First-principles data

Within r2SCAN on r2SCAN+rVV10 geometries, an O atom (bonded to C, and to Al of the surface; one of 2 alike) of intact adsorbed Mo(CO)6 on bare NiAl(110) (coverage 1.08 per nm²) (remark: at best metastable, as a reacted form is lower) is found to have a Q_Bader of O (ground state) of -1.31 e, a Bader atomic charge q(O) in the core-hole final state, hole charge counted of -0.84 e and a change in adsorbate Bader electron population from the ground state to the core-hole state (overestimates electron transfer) of 0.93.

the aqueous cleavage of the Zr-O bond of ZrF3-OZr(OH)3 (a cluster model of ZrO2) by acid hydrolysis with H3O⁺ (3 further explicit waters, etchant at 1 mol/L, hydrolysis) was studied in ωB97M-V/SMD//B3LYP-D4 (remark: this method missed its lab check; includes the metal's uptake of water; the metal may hold too few waters; forms with a further bridge, which can be much lower, were left out), where its ΔE_el(separated reactants → reactant complex) equals -200.6 kJ mol⁻¹, its TS electronic energy relative to free reactants (Zr-O bond breaking) equals -135.0 kJ mol⁻¹ and its electronic energy of the exit-channel complex relative to the separated-reactant asymptote equals -157.1 kJ mol⁻¹.

the gas-phase reaction Zr(OMe)4 + H2O → Zr(OH)(OMe)3 + MeOH was studied in CCSD(T)//PBE0-D3(BJ) (remark: not checked against measurements; the saddle lies below the separated products; the reactants first form a complex; the barrier from the reactants' complex may be much higher), where its ΔH‡ (298 K), one step, relative to separated reactants equals -6.2 kJ mol⁻¹.

Within LAK on r2SCAN geometries, a Ga atom (bonded to 6 O at 1.91 to 2.16 Å) in amorphous In-Ga-Zn oxide (In:Ga:Zn = 1:4:1) (defect-free, quenched sample 1) (remark: such values missed their lab check; a learned potential made the glass) is found to have a C_Q(⁷¹Ga) of -9.4 MHz.